DFT results

bulk Janus 3R-MoSSe by GFN1-xTB (tight binding) (remark: doubtful: it relaxed to a cell whose proportions differ from the given one's by over 8%) => volume 18.6 Å³ per atom
Tl₂CoSiO₄ (#7) by PBE+U => magnetic moment 0.38 μB per atom
CdGe₂I₆ (#164), +0.75% shear strain between [11-20] and [1-100] by DFT-LDA (remark: doubtful) => electron effective mass 0.54 electron masses
AlMn (#123) by DFT (r2SCAN) (remark: not the ground state; doubtful: it relaxed to a cell whose proportions differ from the given one's by over 8%) => magnetic moment 0.00 μB per atom
Al₂NP (#156), -0.75% biaxial strain in the (0001) plane by DFT (PBE) => lattice constant a 3.467 Å, lattice constant c 5.820 Å, density 2.712 g/cm³, mean distance to the nearest neighbour 2.037 Å, shortest distance from N to its first shell of neighbours 1.915 Å, longest distance from N to its first shell of neighbours 2.062 Å
BaPb3S2Se2 (R-3m) by PET-OMAD-S (machine-learned potential) => shear modulus (Hill average) 24.18 GPa, Young's modulus (Hill average) 62.12 GPa, elastic constant C11 80.04 GPa, elastic constant C12 27.47 GPa, elastic constant C13 38.39 GPa, elastic constant C33 63.99 GPa
Sn₃S₂Se₄ (#164) by rev-vdW-DF2 => formation energy -0.39 eV per atom
Ga₂AlSb₃ (#44), at 3 GPa by PET-MAD-S 1.6+D3(BJ) (machine-learned potential) (remark: without LO-TO splitting) => highest zone-center phonon 342 cm⁻¹
tetragonal TiRh, -1% biaxial strain in the (110) plane by PET-OMAD-S (machine-learned potential) => energy relative to the unstrained cell 1.985 meV/atom, mean in-plane stress, positive in tension -2.219 GPa
GaAl₅As₆ (#25) by rSCAN => hole mass (harmonic mean over directions) 0.241 m_e
MgGeN₂ (#156) by MACE-MPA-0 (machine-learned potential) => volume 12.5 Å³ per atom
ordered Hf₀.₂₅Zr₀.₅Ti₀.₂₅O₂ (#6), -0.75% biaxial strain in the (100) plane by DFT (PBEsol) (remark: doubtful) => electron effective mass 3.09 electron masses
La3Ga2Al2Cl (Cm) by MACE-MPA-0 (machine-learned potential) => bulk modulus 56 GPa
ordered Ge₁.₅Si₁.₅N₄ (#159), +3% biaxial strain in the (0001) plane, other dimensions held by GLLB-SC => hole mass (harmonic mean over directions) 1.421 m_e
Pt2Pd2GeSi3 (Pm) by DFT (r2SCAN) => volume 15.3 Å³ per atom
Ga2SeS (P63mc) by PBEsol+D3(BJ) => electron effective mass 0.44 electron masses